Computed values

La substituting for Y in YSc2Al (P4/mmm) (1 in 8) was studied in PBEsol, where its ΔE$_{sub}$ equals 0.3 eV.
Ta$_{Ti}$ in Ti$_2$MoSb (P4/mmm) (site fraction 1/16) was studied in PBEsol, where its ΔE$_{sub}$ equals 0.7 eV.
Within MACE-MPA-0 (machine-learned potential), Ca$_{Sc}$ (site 1 of 2) in YSc$_3$Sb$_4$ (Cmmm) (site fraction 1/12) is found to have a ΔE$_{sub}$ of 0.5 eV.
A substitutional vanadium impurity at the Ga site in MAX-phase Ti$_2$GaC (site fraction 1/8) was studied in PBEsol, where its ΔE$_{sub}$ equals 2.4 eV.
In substituting for V in LaVO4 (P21/c) (1 in 4) was studied in r²SCAN+D3(BJ)-ATM, where its ΔE$_{sub}$ equals 8.9 eV.
Within vdW-DF-cx, Te$_{Cu}$ in tetragonal SrCuO$_2$ (site fraction 1/8) (remark: doubtful: it includes the strain energy of another functional's geometry) is found to have a ΔE$_{sub}$ of 0.0 eV.
Within HSE06, Sc$_{Y}$ (next to 6 S) in Y$_3$SeS$_2$ (P$\bar{3}$m1) (site fraction 1/12) is found to have a ΔE$_{sub}$ of 0.6 eV.
Within r2SCAN, Cu$_{Pd}$ (next to 4 Ca and 8 Pd) in CaTaPd$_6$ (P4/mmm) (site fraction 1/24) (remark: doubtful) is found to have a ΔE$_{sub}$ of 0.8 eV.
Se substituting for Te (4-fold site) in Tl2Te3 (C2/m) (1 in 18) was studied in HSE06 (remark: doubtful: it includes the strain energy of another functional's geometry), where its ΔE$_{sub}$ equals 0.3 eV.
Mn$_{Fe}$ in FeCo$_2$PtNi$_4$ (Pmmm) (site fraction 1/4) was studied in PBEsol, where its ΔE$_{sub}$ equals 0.2 eV.
Ca$_{Mg}$ (site 2 of 2) in ordered MgSn$_{0.5}$Si$_{0.5}$As$_2$ (I$\bar{4}$) (site fraction 1/10) was studied in AM05 (remark: doubtful: it includes the strain energy of another functional's geometry), where its ΔE$_{sub}$ equals -0.6 eV.
Ga$_{Al}$ in Ca$_2$PdAl$_3$ (R$\bar{3}$m) (site fraction 1/12) was studied in r2SCAN, where its ΔE$_{sub}$ equals -0.2 eV.
Within HSE06, Ag substituting for Cu (site 2 of 2) in Cu3TaSe2Te2 (Cmm2) (1 in 12) (remark: doubtful: it includes the strain energy of another functional's geometry) is found to have a ΔE$_{sub}$ of 0.2 eV.
P$_{S}$ (next to 4 Cd) in ordered Mg$_{0.2}$Cd$_{0.8}$S$_{0.4}$Se$_{0.6}$ (Cm) (site fraction 1/6) was studied in PBEsol, where its ΔE$_{sub}$ equals 2.2 eV.
Sb substituting for P in CaFeIrP2 (I-4m2) (1 in 10) was studied in r2SCAN (remark: doubtful: the cells may differ in a second way, such as a distortion that only some of them made, so their differences needn't come from the stated change), where its ΔE$_{sub}$ equals 1.7 eV.
Within r²SCAN+SOC, Si substituting for Ga in Ba2Pt3Ga (Pmm2) (1 in 4) (remark: doubtful: it includes the strain energy of another functional's geometry) is found to have a ΔE$_{sub}$ of -0.3 eV.
Rb$_{Ba}$ in Ba$_2$ScPd$_4$Sb$_3$ (C222) (site fraction 1/6) was studied in OFR2 (remark: doubtful: it includes the strain energy of another functional's geometry), where its ΔE$_{sub}$ equals 1.9 eV.
Within PBEsol, Ga$_{Al}$ (site 2 of 2) in Sr$_3$LaTaAl$_3$O$_{12}$ (Amm2) (site fraction 1/6) is found to have a ΔE$_{sub}$ of 3.2 eV.
Cl$_{Te}$ (site 5 of 5) in La$_2$Te$_5$ (P2$_1$/m) (site fraction 1/20) was studied in r²SCAN+D4 (remark: doubtful: it includes the strain energy of another functional's geometry), where its ΔE$_{sub}$ equals -0.5 eV.
Within PET-OMat-S (machine-learned potential), Mn substituting for Sc in B2 ScRu (Pm-3m) (1 in 16) is found to have a ΔE$_{sub}$ of 1.3 eV.
Within LDA, S$_{Se}$ (site 3 of 3) in SbSe (P$\bar{3}$m1) (site fraction 1/24) (remark: doubtful: it includes the strain energy of another functional's geometry) is found to have a ΔE$_{sub}$ of -0.1 eV.
Within vdW-DF2, Sn substituting for In in Zr2PdCu3In2 (P-4m2) (1 in 8) (remark: doubtful: it includes the strain energy of another functional's geometry) is found to have a ΔE$_{sub}$ of 0.2 eV.
Mo substituting for W (next to 4 Ta and 4 W) in Ta2W5 (R-3m) (1 in 20) was studied in r2SCAN, where its ΔE$_{sub}$ equals -0.1 eV.
N substituting for O in BaMnCO3F2 (P63/m) (1 in 18) was studied in r2SCAN, where its ΔE$_{sub}$ equals 3.3 eV.
Y$_{V}$ in D022 VAl$_3$ (I4/mmm) (site fraction 1/9) was studied in r²SCAN+SOC (remark: doubtful: it includes the strain energy of another functional's geometry), where its ΔE$_{sub}$ equals 1.4 eV.
Within SevenNet-0 (machine-learned potential), Ga$_{Ni}$ (site 3 of 3) in Pt$_2$PdNi$_3$ (C2) (site fraction 1/18) is found to have a ΔE$_{sub}$ of -1.5 eV.
Within OFR2, Cu$_{Ta}$ in TaSi$_2$ (P3$_2$12) (site fraction 1/9) (remark: doubtful: it includes the strain energy of another functional's geometry) is found to have a ΔE$_{sub}$ of 3.2 eV.
Pt$_{Ir}$ in SrLaIr (P2$_1$/m) (site fraction 1/8) was studied in r²SCAN+SOC (remark: doubtful: it includes the strain energy of another functional's geometry), where its ΔE$_{sub}$ equals -1.1 eV.
Within PBEsol, Al substituting for Zn (site 3 of 5) in CdZn5S3Se3 (Cm) (1 in 15) is found to have a ΔE$_{sub}$ of 0.8 eV.
Within r²SCAN+SOC, In substituting for Mg (site 1 of 2) in Mg3Pt12Ag (P4/mmm) (1 in 6) is found to have a ΔE$_{sub}$ of 0.9 eV.
Al substituting for B (site 1 of 2) in Ta2CrB6 (P6/mmm) (1 in 24) was studied in BEEF-vdW (remark: doubtful: it includes the strain energy of another functional's geometry), where its ΔE$_{sub}$ equals 4.5 eV.
Ge$_{Sb}$ in SrRu$_4$Sb$_{12}$ (Im$\bar{3}$) (site fraction 1/24) was studied in r²SCAN+D3(BJ)-ATM, where its ΔE$_{sub}$ equals 0.8 eV.